r2SCAN + transition-state theory with r2SCAN vibrations predicts that a vacant Si site at the Pd-terminated (11-20) facet of Pd2Si (structure type Fe2P) (without reconstruction, thermodynamically most stable termination) (remark: this method missed its lab check on pure metals' adatoms; its lowest form is Pd vacancy plus Pd on Si's site; the vibrations may not be converged with the k-points; a lower path may exist; this ideal face wouldn't be stable in equilibrium; the crystal distorts easily, so it may depend on the cell; may be far off, as the crystal is nearly unstable) has a log10 of the defect's own diffusion coefficient in cm²/s at 300 °C (along [001]) of -7.2, a log10 of the surface mass-transport diffusivity δD in cm³/s at 100 °C (along [001], stoichiometric crystal) of -33.5, a log10 of the surface mass-transport diffusivity δD in cm³/s at 300 °C (along [001], stoichiometric crystal) of -26.3 and a log10 of the surface mass-transport diffusivity δD in cm³/s at 400 °C (along [001], stoichiometric crystal) of -24.2. PBEsol + transition-state theory with r2SCAN vibrations gives an adsorbed Pd atom on Si-terminated PdSi(001) (MnP type) (without reconstruction, thermodynamically most stable termination) (remark: the same calculation in r2SCAN missed its lab check on pure metals' adatoms; its lowest form is 2 × Si vacancy plus 2 × Si adatom plus Pd adatom; a lower path may exist; a lower form of the defect may exist; may depend on the cell's size; this ideal face wouldn't be stable in equilibrium) a log10 of the defect's own diffusion coefficient in cm²/s at 300 °C (across [010]) of -17.4.